{"formula": "gaseous MoOCl(OEt)⁻", "case": "doublet, anion of: chloro(ethoxo)oxomolybdenum", "xc": "r²SCAN-D4//ωB97X-D3(BJ)", "electronic energy of the quartet relative to the doublet [eV]": 0.15}
{"formula": "a-Si3N4 slab terminated by NH2 (4.3 nm⁻²) and NH (4.3 nm⁻²)", "case": "reaction [C5H7O2]* + Ru(dmpd)2 → dmpd* + [C5H7O2]Ru(dmpd) (Ru(dmpd)2 = bis(2,4-dimethylpentadienyl)ruthenium) at a full inhibitor layer of acetylacetone (enol) (bound by Hacac + NH2* → C5H7O2* + NH3; 3.4 per nm²), less one molecule per cell,, lateral cell area 1.16 nm², under 10 Pa of gas", "xc": "transition-state theory on rev-vdW-DF2//r²SCAN+rVV10", "remark": "not checked against measurements; from a constrained structure, not a true saddle; its edge-sharing tetrahedra may be unusually reactive; one patch of a glass that a learned potential made; the slab has a lower form; with estimated vibrations", "log10 of the rate constant of the reaction from the adsorbed state in s⁻¹ (250 °C)": -55.5}
{"formula": "In-Ga-Zn oxide (amorphous, 1:4:1 metal atomic ratio)", "case": "O atom (bonded to 3 Ga; 2.70 Å from the defect) at an O vacancy holding two H (charge 0; as two H on metals; the missing O was bonded to 1 In and 2 Ga; nearest metals Ga at 2.1 Å, Ga at 2.4 Å, In at 2.5 Å, Ga at 2.9 Å and Ga at 3.3 Å)", "xc": "LAK on r²SCAN geometries", "remark": "such values missed their lab check; a learned potential made the glass", "quadrupole coupling C_Q of ¹⁷O [MHz]": 5.30}
{"formula": "SiO2", "sg": "P3121", "case": "α-quartz structure, in biaxial tension in (10-10), equal strains in the plane, free along its normal", "xc": "GGA-PBEsol", "mean in-plane true stress (at 0.8% biaxial strain) [GPa]": 0.67, "mean in-plane true stress (at 2% biaxial strain) [GPa]": 1.72, "mean in-plane true stress (at 3% biaxial strain) [GPa]": 2.63, "mean in-plane true stress (at 4% biaxial strain) [GPa]": 3.64, "mean in-plane true stress (at 4.5% biaxial strain) [GPa]": 4.22, "mean in-plane true stress (at 5% biaxial strain) [GPa]": 4.95}
{"formula": "clean Mo(110)", "case": "ordered monolayer of the thiol C2H6S (R-SH → RS* + ½ H2, R = ethyl), 4.77 molecules/nm², 1 per cell", "xc": "rev-vdW-DF2", "remark": "this kind of calculation missed its lab check; such changes were mostly too negative", "change in work function on coating [eV]": -2.09}
{"formula": "Ru(0001) surface with a 1/4 ML p(2×2) oxygen adlayer in hcp hollow sites", "case": "surface Ru atom (bonded to 9 Ru, and to O of the adsorbate; 1.2 Å below the adsorbate-free surface's top heavy atom) beside intact adsorbed MeSO3H, at a coverage of 0.99/nm²", "xc": "r²SCAN+rVV10", "remark": "at best metastable, as a reacted form is lower", "shortest bond length Ru-Ru [Å]": 2.57, "longest bond length Ru-Ru [Å]": 2.72, "bond length Ru-O (to the adsorbate) [Å]": 2.17}
{"formula": "InGaZnO4 (amorphous, low density, 4.75 g/cm³)", "case": "Zn atom (bonded to 4 O; 3.60 Å from the defect) at an O vacancy (charge +2; the missing O was bonded to 1 In and 2 Ga; nearest metals Ga at 1.9 Å, Ga at 2.0 Å, In at 2.4 Å, Ga at 3.3 Å and Ga at 3.5 Å)", "xc": "r²SCAN", "remark": "such values missed their lab check; a learned potential made the glass; the sign means little, as η is near 1", "quadrupole coupling C_Q of ⁶⁷Zn [MHz]": -26.2, "field-gradient asymmetry η": 0.95}
{"formula": "aqueous [MoO2(C6H5O7)(OH)]²⁻", "case": "octahedral, singlet, ligand bound by 1 alcohol O and 2 carboxyl O, protonated at carboxyl O; ligand, in any protonation state: citrate", "xc": "ωB97M-V/SMD//B3LYP-D4 with 12 explicit outer waters", "total intrinsic atomic orbital charge on the outer waters [e]": -0.42}
{"formula": "dissociation of aqueous [Ru(C2H5O7P2)(H2O)4] into H⁺ and [Ru(C2H5O7P2)(OH)(H2O)3]⁻", "case": "ligand, in any protonation state: 1-hydroxyethane-1,1-diphosphonate", "xc": "LC-ωPBE-D3(BJ)/SMD//B3LYP-D4 with no outer waters and a literature proton hydration energy", "remark": "the same calculation in ωB97M-V/SMD missed its lab check; the method's mean absolute error on like measurements is 4.1 log units", "pKa at 25 °C": 4.4}
{"formula": "amorphous Al2O3 with 7.2 OH per nm²", "case": "reaction C2H5O* + H2 → EtOH + H* at a full inhibitor layer of ethanol (bound by EtOH + OH* → C2H5O* + H2O; 5.4 per nm²), 1.11 nm² cell, gas at 10 Pa", "xc": "transition-state theory on r²SCAN+rVV10", "remark": "this method missed its lab check on layers' densities and losses; one patch of a glass that a learned potential made; the reference surface relaxed to a lower form; the slab has a lower form", "log10 of the rate constant of desorption of the gaseous product in s⁻¹ (250 °C)": 11.4, "log10 of the reaction probability per collision (250 °C)": -18.2}
{"formula": "clean Rh(111)", "case": "N atom (bonded to H and 2 Si) of intact adsorbed SiMe3(NHSiMe3), at a coverage of 1.01/nm²", "xc": "RPBE ΔSCF on r²SCAN+rVV10 geometries", "remark": "not checked against measurements; at best metastable, as a reacted form is lower", "core-level N 1s binding-energy shift (relative to N bonded to H and 2 Si in gaseous SiMe3(NHSiMe3), after adding the adsorbate-free surface's work function) [eV]": -0.82}
{"formula": "clean W(110)", "case": "WCl5 adsorbed on a full inhibitor layer of butanethiol (bound by BuSH → C4H9* + S* + ½ H2; 2.7 per nm²), supercell area of 1.48 nm²", "xc": "optB88-vdW//r²SCAN+rVV10", "remark": "not checked against measurements; it binds more strongly between the inhibitors; the adsorbed precursor is ionized, so this holds only at about one per cell", "molecular adsorption energy (negative if bound) [eV]": -1.53}